We ran r2SCAN on titanium niobium carbide (TiNbC2) (space group R-3m) and found that its phonon-limited resistivity along the most conductive direction at room temperature is 18.11 μΩ cm.
We ran r2SCAN on intermetallic La3Pd4 (space group R-3) and found that its phonon-limited resistivity along the most conductive direction at room temperature is 55.19 μΩ cm.
When calcium nickel ruthenium carbide (Ca4Ni2RuC5) (space group C2) is calculated with PBEsol, the phonon-limited resistivity along the most conductive direction at room temperature is 41.37 μΩ cm, the ratio of the largest to the smallest principal resistivity is 53.60, the Ziman resistivity ρe-ph at T = 77 K is 16.03 μΩ cm, the phonon-limited temperature coefficient of resistivity α (300 K) is 0.387 % per K, the Drude relaxation time at room temperature is 14.5 fs and the plasma frequency (PBEsol) is 1.81 eV.
When intermetallic SrNiAl4 (space group Cmcm) is calculated with PBEsol, the phonon-limited resistivity along the most conductive direction at room temperature is 10.04 μΩ cm, the ratio of the largest to the smallest principal resistivity is 3.55, the Ziman resistivity ρe-ph at T = 77 K is 2.91 μΩ cm, the phonon-limited temperature coefficient of resistivity α (300 K) is 0.365 % per K, the Drude relaxation time at room temperature is 12.2 fs and the plasma frequency (PBEsol) is 4.68 eV.